Compound	Symmetry	System	Theory	Remark	Energy of substitution [eV]
Ge	P-3m1, no. 164	substitutional vanadium atom, 1 in 36	PET-OMat-S+D3(BJ) (machine-learned potential)	-	2.6
ZrPtS3Se	P3m1, no. 156	substitutional Sb impurity at the S site (Sb(S)) (site 3 of 3), 1 in 12	r²SCAN+D3(BJ)	-	3.1
Ga4GeSb2Se	I-42m, no. 121	substitutional Bi impurity at the Sb site (Bi(Sb)), 1 in 10	MACE-MPA-0 (machine-learned potential)	-	0.4
zinc-blende CdTe	F-43m	Hf substituting for Cd, 1 in 16	TM	doubtful: it includes the strain energy of another functional's geometry	1.7
LiIrPb2O6	R3, no. 146	substitutional Bi impurity at the Pb site (Bi(Pb)) (site 2 of 2), 1 in 8	r²SCAN	-	-0.4
Hf4ZrCu	P4/mmm	Ti substituting for Zr, 1 in 4	PET-OMat-S (machine-learned potential)	-	0.2
YPd2Al	P6_3/mmc, no. 194	substitutional Si impurity at the Al site (Si(Al)), 1 in 8	r²SCAN	-	0.2
ZrSnS4	P1, no. 1	substitutional Bi impurity at the Sn site (Bi(Sn)) (site 1 of 2), 1 in 4	PET-MAD-S 1.6+D3(BJ) (machine-learned potential)	-	1.2
CrRh3	Pm-3m, no. 221	substitutional As impurity at the Rh site (As(Rh)), 1 in 24	GAM	doubtful: it includes the strain energy of another functional's geometry	-0.9
Sn5Ge8Si	Cm, no. 8	substitutional Sb impurity at the Sn site (Sb(Sn)) (site 2 of 5), 1 in 15	HSE06	-	0.4
TiSi3TaC5	P3m1, no. 156	substitutional W impurity at the Ta site (W(Ta)), 1 in 4	HSE06	doubtful: it includes the strain energy of another functional's geometry	1.0
Y6Se2S3	C2/m, no. 12	substitutional La impurity at the Y site (La(Y)) (next to 6 S), 1 in 18	PET-OMat-S (machine-learned potential)	-	-0.2
Ag2BiO3	Pnn2, no. 34	substitutional Hg impurity at the Ag site (Hg(Ag)) (3-fold site), 1 in 8	PBEsol	-	0.0
Fe3Ir	Fm-3m	Co substituting for Fe (next to 8 Fe), 1 in 24	r²SCAN	-	-0.3
Cd6ZnS2Se5	R3m	In substituting for Cd (site 1 of 6), 1 in 24	LDA	doubtful: it includes the strain energy of another functional's geometry	0.6
Ti2GaC MAX phase	P63/mmc	Li substituting for Ga, 1 in 8	MS-PBEl	doubtful: it includes the strain energy of another functional's geometry	2.0
La2Cu2O5	Pbam, no. 55	substitutional Be impurity at the Cu site (Be(Cu)), 1 in 8	r²SCAN	-	-3.2
TaNi14Ga	P4/mmm, no. 123	substitutional Fe impurity at the Ni site (Fe(Ni)) (site 1 of 5), 1 in 28	PBEsol	-	-0.5
Ge7SSe3Te3	Cm, no. 8	substitutional Sb impurity at the Ge site (Sb(Ge)) (site 2 of 7), 1 in 28	r²SCAN	-	0.8
Ca2Bi2Se5	P-3m1	Mg substituting for Bi, 1 in 8	HSE06+D3(BJ)	doubtful: it includes the strain energy of another functional's geometry	-0.8
TaVO5	P4/nmm, no. 129	substitutional Ti impurity at the vanadium site (Ti(V)), 1 in 4	r²SCAN	-	0.5
Ag7Al	Fm-3m, no. 225	substitutional Ge impurity at the Al site (Ge(Al)), 1 in 4	HSE06	-	0.7
UReB3	P6_3/mmc, no. 194	substitutional Sc impurity at the U site (Sc(U)), 1 in 12	r²SCAN	-	0.1
Sc3SiS2	C2/m, no. 12	substitutional Ti impurity at the Sc site (Ti(Sc)) (site 1 of 2), 1 in 15	PET-OMat-S (machine-learned potential)	-	1.3